Simulation summary

Ti₂S₂SeTe in P3m1, #156 was studied in vdW-DF3-opt2, where its density of states within about 0.2 eV of the Fermi energy equals 0.398 states/eV per atom.